Simulation summary

r2SCAN meta-GGA gives neutral V_Ge in Al2GeNi9 (P4/mmm, tetragonal) (48-atom cell, from the pure elements) a formation energy of 2.82 eV.
PET-MAD-S 1.6+D3(BJ) (machine-learned potential) gives Li2ZnSiS2Te2 (C2) a Debye temperature from elastic constants of 268.7 K.
HISS predicts that the (100) surface of CsPdRbSe2 (Imm2, orthorhombic) (15.3 Å film) has a calculated lowest direct bandgap of 0.935 eV.
HSE06 hybrid DFT gives the (11-20) surface of Cu2Ni2Ru (R-3m, rhombohedral) (8.9 Å film) (remark: doubtful: it includes the strain energy of another functional's geometry) a surface energy of 2.18 J/m^2.
r2SCAN+SOC gives the (100) surface of AgAlZr (Cmcm, orthorhombic) (9.3 Å film) a WF of 3.59 eV.
PBEsol+DMFT gives Zr_Hf in Hf2MoPt (Fm-3m, cubic) (25% Zr) a largest lasting magnetic moment of any d shell in the paramagnetic regime of 0.058 μ_B and a maximum equal-time d-shell moment of 1.649 μ_B.
TASK predicts that Sn substituting for Si (next to 1 C) in GeSi6C (Amm2) (1 in 24) has an electronic DOS in a window of about ±0.4 eV centered on the Fermi energy of 0.066 states/eV per atom.
r2SCAN+SOC gives antiperovskite InNSc3 an electronic DOS in a window of about ±0.4 eV centered on the Fermi energy of 0.458 states/eV per atom.
DFT (PBEsol) predicts that neutral B_i in AlRh8 (I4/mmm, tetragonal) (27-atom cell) has an electronic DOS in a window of about ±0.4 eV centered on the Fermi energy of 1.245 states/eV per atom.
HSE06+D3(BJ) gives the (110) surface of RbKBrI (P4/mmm) (3.5 Å film) a calculated lowest direct bandgap of 4.942 eV.
DFT (PBEsol) predicts that the (110) surface of AlCr (Imma, orthorhombic) (8.6 Å film) (remark: doubtful) has a surface energy of 2.53 J/m^2.
DFT (PBEsol) gives Bi_Hg in tiemannite (HgSe) (1 in 16) a calculated gap between the highest occupied and lowest unoccupied levels of 0.000 eV.
DFT-LDA predicts that the (110) surface of CoNi4 (I4/m, tetragonal) (11.6 Å film) has an electronic DOS in a window of about ±0.2 eV centered on the Fermi energy of 1.471 states/eV per atom, a near-EF spin polarization of -76.92 % and a highest spin magnetic moment among all atomic sites of 1.685 μ_B.
HSE06 hybrid DFT gives Fe_Pt in NiAs-type PtSn (1 in 16) a ΔE_sub of 1.73 eV.
DFT-LDA gives a sheet of Nb2Se (P4/nmm) (2 layers) a WF of 4.23 eV.
HSE06 hybrid DFT gives Ga_Ge in CuGe2Mg3Sc3 (P31m, trigonal) (1 in 6) an electronic DOS in a window of about ±0.4 eV centered on the Fermi energy of 0.257 states/eV per atom.
vdW-DF2 predicts that Ir substituting for Rh (next to 4 Mg and 4 Y) in MgY2Rh3 (P-3m1) (1 in 18) has an electronic DOS in a window of about ±0.4 eV centered on the Fermi energy of 0.363 states/eV per atom.
r2SCAN meta-GGA gives the (11-20) surface of Ba2GePd (R3m, rhombohedral) (6.7 Å film) a calculated bandgap of 0.00 eV.
AM05 gives CoSi2WZr (I-4m2, tetragonal) an electronic DOS in a window of about ±0.4 eV centered on the Fermi energy of 0.890 states/eV per atom, a near-EF spin polarization of -19.60 % and a highest spin magnetic moment among all atomic sites of 0.919 μ_B.
DFT (PBEsol) predicts that Mg2AgGaSe2S2 (Fmm2) has an effective mass of electrons of 0.17 mₑ.
r2SCAN meta-GGA predicts that Nb_Mo in AlMoW2 (Ama2, orthorhombic) (1 in 8) has an electronic DOS in a window of about ±0.4 eV centered on the Fermi energy of 0.365 states/eV per atom.
DFT (PBEsol) predicts that the (110) surface of AlCuPdZn (P4mm, tetragonal) (8.6 Å film) has a WF of 4.82 eV.
r2SCAN meta-GGA predicts that Ni_Pd (next to 4 Hf and 8 Pd) in HfPd6Sc (P4/mmm, tetragonal) (1 in 24) (remark: doubtful: the average over energy may be far from the value at the Fermi level itself, and can even change the other way) has an electronic DOS in a window of about ±0.4 eV centered on the Fermi energy of 0.347 states/eV per atom.
DFT (PBEsol) gives the (111) surface of Mn3Pt (Pm-3m, cubic) (4.1 Å film) a surface energy of 2.43 J/m^2.